Calculations on CdAt2 (No. 166) with PBEsol+D3 (remark: doubtful) yield a hole mass (harmonic mean over directions) of 0.728 m_e. With r2SCAN, we obtain for GaAl4P4As (No. 8) a lattice constant a of 12.92 Å, a lattice constant b of 3.897 Å and a lattice constant c of 9.540 Å. Calculations on the Pb3Sn2SSe4(100) surface (No. 139) (8.5 Å slab) with r2SCAN yield an ionization potential of 4.60 eV. With PBEsol, we obtain for Cd substituting for In in Cu2In (Fd-3m) (1 in 8) (remark: doubtful) a substitution energy of 0.21 eV. With HSE06+D3, we obtain for a free-standing 2D crystal of BiRhBr6 (No. 5) (3L) a theoretical smallest direct gap of 2.677 eV. With HSEsol, we obtain for VOF2 (Pnn2) (remark: doubtful) a theoretical widest gap near the Fermi level of 3.265 eV. With TM, we obtain for NbNiSi (No. 62) a density of states within about 0.4 eV of the Fermi level of 0.617 states/eV per atom. With MS-B86bl, we obtain for SrPdF6 (R-3) a theoretical widest gap near the Fermi level of 2.862 eV and a theoretical gap between filled and empty levels of 2.862 eV. Calculations on a N dopant on a S site (site 2 of 6) in NbW3S6Te2 (No. 156) (1 out of 18) with r2SCAN+SOC (remark: doubtful: it includes the strain energy of another functional's geometry) yield a substitution energy of 1.73 eV. With r2SCAN, we obtain for the (100) surface of TiV6Mn2 (C2/m) (13.2 Å film) a mean distance to the nearest neighbour of 2.428 Å, a distance between the film's outermost nuclei of 11.88 Å and a shortest distance between two atoms of 2.224 Å. Calculations on the CrRh2Te4(001) surface (No. 12) (11.8 Å slab) with PBEsol yield a theoretical band gap of 0.00 eV. With HISS, we obtain for the ZrNbNiP(010) surface (No. 11) (7.1 Å slab) a work function of 3.69 eV.